[r2SCAN meta-GGA] InGaZnO4 in the amorphous phase, H atom (neighbours Ga at 1.63 Å (which has 4 O), In at 2.24 Å (5 O); nearest O at 2.49 and 2.52 Å) at an O vacancy with one H 4.1 Å away (charge -1; as H on metal; the missing O was bonded to 2 Ga and 1 Zn; the metals nearest to the vacant site are In at 2.0 Å, In at 2.1 Å, In at 2.4 Å, Ga at 2.8 Å and Ga at 3.5 Å) (remark: such values missed their lab check, which had only other elements; a learned potential made the glass; it may ionize in a larger cell; metals trap two of the electrons, and in HSE06 such forms are almost never as stable as charge +1): C_Q(²H) = 0.048 MHz, quadrupole asymmetry parameter η = 0.27
[r2SCAN meta-GGA] added bromine atom in amorphous TaN, in one cell, at the most stable site, with nearby atoms Ta 2.67, Ta 2.70, N 2.74, Ta 2.88, Ta 2.88, N 2.94, Ta 3.02 Å away (remark: a most stable site has a host atom moved to another place, and a lower one may have been missed; a learned potential made the glass): lowest of the three local vibrational mode (LVM) frequencies of Br in the frozen host = 152 cm-1, vibrational wavenumber of Br in the frozen host (intermediate of three modes) = 170 cm-1, wavenumber of the highest of three localised bromine modes in a rigid host = 190 cm-1
[PBEsol on rescaled r2SCAN geometries] TaC (tantalum carbide) (Fm-3m), isolated [100] nanowire with a diameter of 0.76 nm, made, 18 atoms per unit cell, composition Ta9C9, T = 300 K, transport along the wire axis (remark: not checked against measurements): ballistic Landauer conductance at μ − E_F = -0.2 eV = 5.39 G₀, ballistic Landauer conductance at μ − E_F = -0.1 eV = 5.82 G₀, ballistic Landauer conductance at μ − E_F = +0.1 eV = 5.00 G₀, ballistic Landauer conductance at μ − E_F = +0.2 eV = 5.03 G₀
[RPBE on r2SCAN+rVV10 geometries] (001)-oriented polar orthorhombic Hf0.5Zr0.5O2 (space group Pca2_1) between short-circuited titanium-terminated TiN(111) electrodes, 8 cation planes thick, ordered alloy, rock-salt TiN strained to fit the film, abrupt single-domain model, polarization counted from cubic fluorite, with 1/2 O added and 1/2 H added for each outermost cation at its top interface, polarized toward the top interface (remark: not checked against measurements; the reference film became distorted at an interface; includes any change in the interface's reconstruction): hydroxylation energy of the stoichiometric interface relative to O2 and H2 at 0 K, uncorrected = -5.13 eV per OH added